{"compound": "mercury telluride", "space_group": "P3₂21, No. 154", "system": "+0.5% equibiaxial strain in (0001)", "method": "PBE", "ΔE vs. the undeformed cell [meV/atom]": 0.085, "⟨σ∥⟩ (tension positive) [GPa]": 0.075}
{"compound": "MoSSe", "space_group": "P-6m2", "system": "+1% biaxial strain in the (0001) plane", "method": "GFN1-xTB (tight binding)", "remark": "doubtful: it relaxed to a cell whose proportions differ from the given one's by over 8%", "ΔE vs. the undeformed cell [meV/atom]": 1.992, "⟨σ∥⟩ (tension positive) [GPa]": 1.650}
{"compound": "SnTiSr₂O₆", "space_group": "Fm3̄m, No. 225", "system": "ε_biax = +1% in the (110) plane, all other strains zero", "method": "PET-MAD-S 1.6+D3(BJ) (machine-learned potential)", "ΔE vs. the undeformed cell [meV/atom]": 3.197, "⟨σ∥⟩ (tension positive) [GPa]": 3.977}
{"compound": "Lu₂La₂N₃F₃", "space_group": "Pm, No. 6", "system": "ε_biax = +2% in the (001) plane, all other strains zero", "method": "r2SCAN", "ΔE vs. the undeformed cell [meV/atom]": 7.926, "⟨σ∥⟩ (tension positive) [GPa]": 4.311}